Simulation summary

Within PET-OMat-S (machine-learned potential), TaCo2B4 [Immm] is found to have a min. optical phonon freq. at Γ (imag. as negative) of 159.9 1/cm.